LDA+SOC predicts that B1 lanthanum phosphide(110) surface (12.7 Å slab) has a WF of 3.5 eV.

r2SCAN gives Hg on the Cu site (site 1 of 2) in Cu$_3$PTe$_4$ [I$\bar{4}$2m] (substituted fraction x = 1/12) a cell length a of 6.000 Å, a lattice constant c of 11.68 Å, a ⟨d⟩ from the doped site to its 4 NNs of 2.832 Å and a relative change in mean atomic volume of 2.704 %.

LDA gives a (100)-oriented surface of lithium thiophosphate (Li$_3$PS$_4$) [I$\bar{4}$2m] (5.6 Å slab) a theoretical electronic band gap of 2.5 eV.

PBE gives the (100) surface of tetragonal LaVO4 [I41/amd] (11.3 Å film) an electron affinity (EA) of 4.1 eV.

PBEsol predicts that rock-salt indium nitride(001) surface (4.7 Å slab) has an average distance from each atom to its closest neighbor of 2.295 Å, a film thickness t from the outermost nuclear positions of 2.320 Å and a separation of the closest pair of atoms of 2.295 Å.

PBE+D3(BJ) predicts that a neutral Al vacancy in Al4P2AsSb [P-42m] (32-atom cell) has a theoretical maximum gap around the Fermi energy of 0.367 eV and a theoretical electronic gap between occupied and empty levels of 0.000 eV.

PBE+D3(BJ) gives a neutral S-on-Te antisite (next to 3 Sb) in a sheet of GeSb2S2Te2 (28-atom cell, from the pure elements) a formation energy of -0.3 eV.

PBEsol predicts that the (11-20) surface of NbAlN2 [P-3m1] (5.8 Å film) (remark: doubtful: it includes the strain energy of another functional's geometry) has a surface energy γ of 2.8 J m-2.

PET-OMat-S (machine-learned potential) predicts that a neutral Sn vacancy in vacancy-ordered double perovskite Cs2SnBr6 [Fm-3m] (36-atom cell, from the pure elements) has a formation energy of 6.4 eV.

PBE predicts that B2 CoFe(110) surface [Pm$\bar{3}$m] (15.8 Å slab) has a density of electronic states g(E) within roughly 0.2 eV on either side of the Fermi level of 0.593 states/eV per atom, a spin polarization near E$_F$ of -53.47 % and a max. atomic spin moment m$_s$ of 2.916 Bohr magnetons.

WC predicts that the (11-20) surface of Cd2AsCl [P3m1] (8.9 Å film) has an ionization energy of 5.2 eV.

LDA predicts that ordered Zr$_{0.75}$Ti$_{0.25}$C [Pm$\bar{3}$m] has a density of electronic states g(E) within roughly 0.4 eV on either side of the Fermi level of 0.162 states/eV per atom.

PBEsol predicts that VNbSe$_4$(100) surface [Cmmm] (4.3 Å slab) (remark: doubtful) has a net spin moment of 0.0 μ_B/atom.

AM05 predicts that Sn substituting for Ti (site 1 of 2) in BaSrTi2O6 [Cm] (1 in 6) (remark: doubtful: it includes the strain energy of another functional's geometry) has an energy of substitution of 5.4 eV.

vdW-DF-C09 predicts that Co on the vanadium site in Ti$_2$VN$_3$ [I4/mmm] (substituted fraction x = 1/5) has a density of electronic states g(E) within roughly 0.4 eV on either side of the Fermi level of 0.563 states/eV per atom.

LDA predicts that a 2D form of WSeTe [P$\bar{3}$m1] (1L nanosheet) (remark: doubtful) has an ionization energy of 5.6 eV.